{"formula": "one Cu atom adsorbed on the Ta(110) slab with an applied equibiaxial tensile strain of 3%", "xc": "DFT (PBEsol)", "remark": "the same calculation in r2SCAN+rVV10 missed its lab check on metal adatoms", "Eb of the adatom relative to the free atom (negative = bound) [eV]": -4.003}
{"formula": "a single Cu adatom on Cu(100) with Ni in a quarter of its top layer", "xc": "RPBE", "remark": "the same calculation in r2SCAN+rVV10 missed its lab check on metal adatoms; the added element's arrangement is assumed", "Eb of the adatom relative to the free atom (negative = bound) [eV]": -2.628}
{"formula": "single Ru adatom on the Ru_0.75Pb_0.25 surface alloy on Ru(0001) (alloyed in the top layer only)", "xc": "RPBE", "remark": "the same calculation in r2SCAN+rVV10 missed its lab check on metal adatoms; the adatom is metastable, as it's lower once it enters or rearranges the surface; the added element's arrangement is assumed", "Eb of the adatom relative to the free atom (negative = bound) [eV]": -4.598}
{"formula": "single Co adatom on a single pseudomorphic layer of Pd on Mo(110)", "xc": "DFT (PBEsol)", "remark": "the same calculation in r2SCAN+rVV10 missed its lab check on metal adatoms; the added element's arrangement is assumed", "Eb of the adatom relative to the free atom (negative = bound) [eV]": -3.641}
{"formula": "a single Ru adatom on Ir(100)", "xc": "r2SCAN+rVV10", "remark": "this method missed its lab check on metal adatoms", "Eb of the adatom relative to the free atom (negative = bound) [eV]": -6.127}